{"formula": "PdF2", "sg": "Pa-3", "xc": "DFT (r2SCAN)", "single-axis rms displacement u_rms (Pd, 298 K) [angstrom]": 0.078, "single-axis rms displacement u_rms (F, 298 K) [angstrom]": 0.104}
{"formula": "triclinic AsP2O7", "sg": "P1", "xc": "DFT (r2SCAN)", "energy above the convex hull [meV per atom]": 3, "cohesive energy E_c [eV per atom]": 4.86, "crystallographic density D_x [g/cm³]": 3.30}
{"formula": "tetragonal MgCd4Te5", "sg": "I-4m2", "case": "holes in the valence band", "xc": "HSE06 + spin-orbit coupling", "thermoelectric power (TEP) at 900 K with doping of 1e+18 per cubic centimetre [μV K⁻¹]": 622, "thermoelectric power (TEP) at 900 K with doping of 1e+19 per cubic centimetre [μV K⁻¹]": 425, "thermoelectric power (TEP) at 900 K with doping of 1e+20 per cubic centimetre [μV K⁻¹]": 234, "thermoelectric power (TEP) at 900 K with doping of 1e+21 per cubic centimetre [μV K⁻¹]": 86}
{"formula": "orthorhombic Mg2ZnSe2S", "sg": "Cmc2_1", "xc": "DFT (r2SCAN)", "constant-volume specific heat (Cv, 298 K) [J/(g K)]": 0.450}
{"formula": "rock-salt strontia", "case": "electron carriers", "xc": "HSE06 + spin-orbit coupling", "max. power factor/τ (T = 300 K) [×10¹⁰ W/(m K² s)]": 11, "max. power factor/τ (T = 600 K) [×10¹⁰ W/(m K² s)]": 30, "max. power factor/τ (T = 900 K) [×10¹⁰ W/(m K² s)]": 54}
{"formula": "BaSrCoF6", "sg": "P-31c", "xc": "hybrid DFT (HSE06)", "high-frequency dielectric constant": 2.07, "optical refractive index": 1.44, "birefringence Δn": 0.026, "below-gap reflectance": 0.032, "electronic part of the polarisability (α_el) [Å³ per formula unit]": 10.2}
{"formula": "GaPO2S2", "sg": "C2", "xc": "DFT (r2SCAN)", "remark": "signs depend on the cell's orientation", "piezoelectric coefficient e34 [C/m2]": -0.09, "piezoelectric coefficient e36 [C/m2]": -0.08}
{"formula": "rhombohedral Sr3FeRhO6", "sg": "R-3c", "case": "for T = 600 K", "xc": "r2SCAN+U", "a-axis lattice thermal conductivity of a single 100 nm grain [W/m·K]": 2.0, "phonon thermal conductivity in the b direction inside one 100 nm grain [W/m·K]": 2.0, "κ_L along c in a single 100 nm grain [W/m·K]": 3.7}
{"formula": "rhombohedral CsPt2Se3", "sg": "R-3m", "case": "electron carriers", "xc": "r2SCAN + spin-orbit coupling", "remark": "The undoped crystal's own electrons and holes change the coefficient by 10 μV/K or more up to 10¹⁸ per cm³ at 900 K, and the second set's often at heavier doping and lower temperature too. Those values hang on the gap, and on giving electrons and holes the same relaxation time. r2SCAN usually makes a gap too narrow. HSE06 gives these bands a gap of 1.59 eV", "thermoelectric power (TEP) at 900 K with doping of 1e+18 per cubic centimetre [μV K⁻¹]": -578, "thermoelectric power (TEP) at 900 K with doping of 1e+19 per cubic centimetre [μV K⁻¹]": -446, "thermoelectric power (TEP) at 900 K with doping of 1e+20 per cubic centimetre [μV K⁻¹]": -254, "thermoelectric power (TEP) at 900 K with doping of 1e+21 per cubic centimetre [μV K⁻¹]": -85}
{"formula": "rhombohedral Cu3TeS3Cl", "sg": "R3m", "xc": "DFT (r2SCAN)", "phonon free energy at 50 K [meV per atom]": 30, "phonon free energy at 100 K [meV per atom]": 25, "phonon free energy at 200 K [meV per atom]": 4, "phonon free energy at 298 K [meV per atom]": -29, "phonon free energy at 600 K [meV per atom]": -171, "phonon free energy at 1000 K [meV per atom]": -418}
{"formula": "orthorhombic SbO(AsO4)", "sg": "P2_12_12_1", "xc": "DFT (r2SCAN)", "stiffness coefficient c11 [GPa]": 157, "stiffness coefficient c12 [GPa]": 41.0, "stiffness coefficient c13 [GPa]": 50.8, "stiffness coefficient c22 [GPa]": 76.3, "stiffness coefficient c23 [GPa]": 53.3, "stiffness coefficient c33 [GPa]": 105}
{"formula": "rhombohedral ZnInAsTe", "sg": "R3m", "case": "for T = 600 K", "xc": "r2SCAN+rVV10", "third-order anharmonic force in classically sampled thermal configurations as a percent of the harmonic force": 28, "% of heat-carrying phonon scattering from 4ph processes": 25, "wave-like tunneling share of κ_L in percent": 2}